Ga5Al5BiSb7As2 (space group P1, triclinic)
functional: DFT (r2SCAN)
G: 35 GPa
modulus of elasticity: 87 GPa

SbAsTe2Se (space group R3m, rhombohedral), (11-20) slab
functional: r²SCAN+rVV10
E_surf: 0.5 J m-2

MgCd2Sb6 (space group F222, orthorhombic), temperature: 600, bands: hse06, carriers: electrons, doping: 19
functional: r²SCAN's bands fitted to HSE06's (with spin-orbit coupling)
band-gap energy of the bands employed, from HSE06 with spin-orbit coupling (SOC): 0.49 eV

NaCl-type germanium arsenide
functional: r²SCAN, from the Fermi surface
average plasma frequency: 10.26 eV

GeB2As4O11 (space group C2, monoclinic)
functional: hybrid DFT (HSE06)
net spin moment: 0.0 Bohr magnetons per atom

ferroelectric LiNbO3 (space group R3c)
functional: DD-RSH-CAM with spin-orbit coupling
theoretical VBM–CBM gap: 6.0 eV
observed: band gap = 4.2 eV (trigonal, single crystal)

Pd3Pb2Sb (space group P6_3/mmc, hexagonal)
functional: DFT (PBEsol)
net spin moment: 0.0 Bohr magnetons per atom

MgGa2As2 (space group R-3m)
functional: DFT (r2SCAN)
G: 39 GPa
modulus of elasticity: 98 GPa

monoclinic bismuth oxide
functional: r²SCAN+rVV10
G: 33 GPa
modulus of elasticity: 86 GPa
observed: Bi2O3 (β (tetragonal)): Young's modulus = 90 GPa (490 nm film on fused quartz, (021) oriented, nanoindentation)

nitrosonium hexafluorophosphate (space group Cm, monoclinic), (11-2) slab
functional: r²SCAN+rVV10
remark: may be polar
E_surf: 0.3 J m-2

Ag5Ta3F20 (space group Cmm2, orthorhombic), (111) slab
functional: DFT (r2SCAN)
remark: perhaps lowered by a distortion
E_surf: 0.1 J m-2

LuTa2N2 (space group R-3m, rhombohedral)
functional: DFT (r2SCAN)
net spin moment: 0.0 Bohr magnetons per atom

AgHg2AlTe4 (space group Pc)
functional: hybrid DFT (HSE06)
theoretical E_g^dir: 0.98 eV

Rh2Si (space group P-62m), (10-10) surface
functional: DFT (r2SCAN)
work function: 4.8 eV

lanthanum oxyiodide (space group Imm2, orthorhombic)
functional: r²SCAN+rVV10
net spin moment: 0.0 Bohr magnetons per atom

MoTeSe (space group P63mc)
functional: r²SCAN+rVV10
net spin moment: 0.0 Bohr magnetons per atom